## O2 adsorbed on Co(0001)
optB88-vdW//rev-vdW-DF2 results
remark: the same calculation in rev-vdW-DF2 missed its lab check on binding energies; some starts fell apart, so it may be short-lived
ΔG_ads (harmonic approximation, 200 °C, 10 Pa): 0.26 eV
ΔG_ads (harmonic approximation, 300 °C, 10 Pa): 0.49 eV
ΔG_ads (harmonic approximation, 400 °C, 10 Pa): 0.72 eV

## O-site vacancy in amorphous quaternary In–Ga–Zn–O, In:Ga:Zn = 3:1:1, number of atoms: 168, sample index: 7
HSE06 (relaxed in HSE06) results
remark: a learned potential made the glass; not checked against measurements; corrected for the glass's own relaxation
long-range migration barrier from the lowest-energy site, charge state +2: 0.82 eV

## Mg-Zr co-doped wurtzite AlN with 8.33% Mg and 8.33% Zr on the cation sites, (0001) thin film under +1% biaxial strain, one quasirandom Al₄₀Mg₄Zr₄N₄₈ supercell, monodomain state
r2SCAN+rVV10 results
clamped-ion e33: -0.40 C/m²
e33^int: 2.56 C/m²
clamped-ion component C33 of the elastic tensor: 410 GPa

## missing O atom with N added, near the boundary of amorphous HfO₂ on amorphous InGa₃Zn₂O₈, at a depth of 2.5 Å in amorphous InGa₃Zn₂O₈ from interface 1
HISS results
remark: one site in one model; a metastable level in HSE06; includes a wider rearrangement of the stack; the same calculation in HSE06 missed its lab check
+2/+1 CTL referenced to the VBM of amorphous InGa₃Zn₂O₈: 2.67 eV

## β-Si₃N₄(0001) with OH and NH coverages of 6.0 and 6.0 nm⁻², etch step (*N)2(*NH)Si(OH) + HF(g) + NH3(g) → (*N)(*NH)SiF(OH) + *NH + NH3(g) (HF breaking the Si-N back bond (to *N), with NH3 as the proton's relay), simulation box with 1.50 nm² in-plane area
r2SCAN+rVV10 results
remark: the saddle covers only a later part of the step; the surface is metastable, as it has a lower form
Si-F distance at the transition state (a bond that the reaction forms): 2.20 Å
N-H distance at the transition state (a bond that the reaction forms, shorter of two): 1.01 Å
N-H distance at the transition state (a bond that the reaction forms, longer of two): 1.13 Å
fluorine–hydrogen separation in the transition state for the bond that breaks: 4.09 angstrom
nitrogen–hydrogen separation in the transition state for the bond that breaks: 1.61 angstrom
silicon–nitrogen separation in the transition state for the bond that breaks: 1.94 angstrom

## MoCl₅ adsorbed at the bare (001) face of β-Mo₂N, associative (non-dissociative) adsorption at 0.69 nm⁻²
rev-vdW-DF2 results
remark: the same calculation in r2SCAN+rVV10 missed its lab check; the surface is metastable, as it has a lower form
E_slab+ads − E_slab − E_ads,free: -6.48 eV

## PdAl (P2₁3), antisite Al on the Pd sublattice
PBEsol + dilute-defect thermodynamics results
remark: not checked against measurements
E_f^eff (300 °C, stoichiometric): 1.59 eV
Arrhenius formation energy at 300 °C in Al-rich material (0.2 at.% excess Al): 0.00 eV
Arrhenius formation energy at 300 °C in Pd-rich material (0.2 at.% excess Pd): 3.18 eV

## ZnO (wurtzite), Mg content 4.17% of cation sites, cell and ions relaxed to zero stress, one Zn₄₆Mg₂O₄₈ SQS cell, single ferroelectric domain
r²SCAN results
remark: not checked against measurements
elastic stiffness constant C11: 209 GPa
elastic stiffness constant C12: 127 GPa
elastic stiffness constant C13: 112 GPa
elastic stiffness constant C33: 218 GPa
elastic stiffness constant C44: 39 GPa